Calculated properties

## CdZn4S4Te (space group Cm, No. 8), neutral interstitial copper, relative to the pure elements, supercell of 30 atoms
PBEsol results
remark: doubtful: it includes the strain energy of another functional's geometry
ΔE_f: 1.84 eV

## MgCdCl4 (space group C2/m)
MACE-MPA-0+D3(BJ) (machine-learned potential) results
bulk elastic modulus: 25 GPa

## Sn3GeO8 (space group C2/m, No. 12)
PBEsol results
formation enthalpy: -1.75 eV atom⁻¹

## HfTiO4 (space group P2_1, No. 4)
PBEsol results
shortest interatomic distance: 1.878 Å

## ZrSn3S8 (space group C2/m)
SevenNet-l3i5+D3(BJ) (machine-learned potential) results
Voigt–Reuss–Hill shear modulus: 21.70 GPa
Hill-averaged Young's modulus: 55.01 GPa
Hill-averaged Poisson ratio: 0.268

## In (space group I4/mmm), (001) surface, 4.3 Å film
PBE results
remark: doubtful
near-Fermi-level density of states (DOS, window half-width ≈ 0.2 eV): 0.738 states/eV per atom

## HfSiN2O (space group P21)
r²SCAN results
lattice constant a: 5.849 Å
b: 5.064 Å
lattice parameter c: 5.934 Å

## L12 AlFe3 (111) (space group Pm-3m, No. 221), 4.2 Å thick film
LDA results
calculated bandgap energy: 0.00 eV
measured: bulk AlFe3 (Fm-3m): band gap = 0 eV (metallic, no gap)

## InCu7O4 (space group P2/m, No. 10), neutral vacant oxygen site (3-fold site), relative to the pure elements, supercell of 24 atoms
PBE+D3 results
remark: doubtful: it includes the strain energy of another functional's geometry
ΔE_f: 2.28 eV

## wurtzite AgBr (11-20) (space group P6_3mc, No. 186), 8.7 Å thick film
PBE0+D3(BJ) results
ionization potential: 7.31 eV
measured: AgBr (Fm-3m): ionisation energy = 6 eV (p-type)

## PbBr2, nanosheet
PW91 results
calculated bandgap energy: 2.72 eV

## chalcopyrite MgSiP2 (space group I-42d)
r²SCAN results
calculated minimum direct band gap: 1.617 eV
measured: band gap = 2.03 eV (chalcopyrite, 298 K, pseudodirect, E perpendicular to c, photoconductivity)